First-principles data

Within r²SCAN, CuIn2SnO6 in P-6m2 (+1% biaxial strain in the (0001) plane) is found to have a computed band gap of 0.00 eV. trigonal ordered Ga0.5In0.25Al0.25P in P3m1 was studied in PBE+D3, where its computed band gap equals 0.88 eV. cubic SrTiO3 in Pm-3m (-4.5% biaxial strain in the (111) plane, other dimensions held) was studied in GW (G₀W₀@PBEsol), where its computed band gap equals 3.50 eV. Measurements on unstrained SrTiO3 (Pm-3m) find a band gap of 3.2 eV (bulk). cubic PbBr4 in P-43m (on the lattice of SnBr4) was studied in DFT-LDA, where its computed band gap equals 0.00 eV. Within PBE0@PBE, orthorhombic Rb2SnO2 in P212121 is found to have a computed band gap of 3.78 eV. Within GGA-PBE, zinc-blende ZnSe in F-43m is found to have a computed band gap of 1.16 eV. In the lab, it shows a band gap of 2.58 eV (298 K). Within r²SCAN, cubic perovskite PbTiO3 (started as Pm-3m) is found to have a computed band gap of 1.96 eV. Within GW (G₀W₀@PBE), cubic CsPbCl3 (+1.6% biaxial strain in the (001) plane) is found to have a computed band gap of 3.60 eV. Within rSCAN, cubic K2Te in Fm-3m is found to have a computed band gap of 2.50 eV. Within HSE06@PBE, monoclinic ordered Sn0.5Si0.5O2 in P21/c (+2% uniaxial strain along [100]) is found to have a computed band gap of 3.87 eV. trigonal MgCuZn4O6 in P3m1 was studied in GGA-PBE, where its computed band gap equals 0.00 eV. Within HSE06@PBE, cubic ZnTe is found to have a computed band gap of 1.90 eV. When ZnTe (F-43m) is measured, the band gap is 2.3 eV (zincblende). Within PBE0@PBE, orthorhombic ZnSiN2 in Pna21 is found to have a computed band gap of 5.60 eV. trigonal HfSn3Se8 in P-3m1 (-1.2% biaxial strain in the (0001) plane) was studied in GGA-PBE (remark: doubtful: the gap is so narrow that the bands may be crossed or inverted), where its computed band gap equals 0.14 eV. Within AM05, rock-salt TiN in Fm-3m (+1.5% biaxial strain in the (001) plane) is found to have a computed band gap of 0.00 eV. In the lab, unstrained TiN (rock-salt (B1), Fm-3m) shows a band gap of 0 eV (a metal, no gap). orthorhombic W3GeSi5 in Imm2 (+1.5% shear strain between [100] and [001]) was studied in GGA-PBE, where its computed band gap equals 0.00 eV. cubic NdS in Fm-3m (+1.2% uniaxial strain along [001]) was studied in HSE, where its computed band gap equals 0.00 eV. Measurements on unstrained NdS (NaCl type, Fm-3m) find a band gap of 0 eV (a metal, no gap). Within MS2, a sheet of TaSe2 is found to have a computed band gap of 0.00 eV. Within HSE06@PBE, monoclinic ordered Sn0.2Si0.8 in Cm (+1% biaxial strain in the (010) plane, other dimensions held) (remark: doubtful: the k-points may have missed a band edge, or a crossing of bands) is found to have a computed band gap of 0.79 eV. Within GGA-PBEsol, monoclinic In2GaAlS5O in Cm (-3.6% uniaxial strain along [010]) is found to have a computed band gap of 0.42 eV. Within PBE0@PBE, In3Al5N8 in P3m1 (+3% uniaxial strain along [0001]) is found to have a computed band gap of 1.88 eV. Within rev-vdW-DF2, trigonal GeSb4Te7 (+0.5% uniaxial strain along [0001]) (remark: doubtful: the gap is so narrow that the bands may be crossed or inverted) is found to have a computed band gap of 0.13 eV. As measured, GeSb4Te7 (amorphous) has an optical gap of 0.5 eV (film, optical transmission). tetragonal In2MoO6 in P42/mnm (on the lattice of Ga2MoO6) was studied in HSE, where its computed band gap equals 2.84 eV. orthorhombic Fe3PtNi8 in Pmmm (-1.5% biaxial strain in the (100) plane) was studied in GGA-PBEsol, where its computed band gap equals 0.00 eV. Ba3SeTe2 in P-6m2 (P-6m2 order with 38% unlike pairs) was studied in HSE, where its computed band gap equals 2.50 eV. GeZr3C3Sn in P3m1 (at 6 GPa) was studied in GGA-PBEsol, where its computed band gap equals 0.00 eV. Within HSE, tetragonal LuYSc2O6 in P4/mmm is found to have a computed band gap of 3.86 eV. Within HSE, trigonal ordered Si0.1875Ge0.8125 in P3m1 is found to have a computed band gap of 0.70 eV. zinc-blende GaP was studied in GW (G₀W₀@PBE), where its computed band gap equals 2.13 eV. Experimentally, it has a band gap of 2.2 eV. Within PBE0, monoclinic Ca2GeO4 in P21/c is found to have a computed band gap of 6.51 eV. Within RPBE, monoclinic LuYTa2O8 in C2 is found to have a computed band gap of 4.08 eV. Within r2SCANh, cubic TiCoBi in F-43m (on the lattice of ZrCoBi) is found to have a computed band gap of 1.29 eV.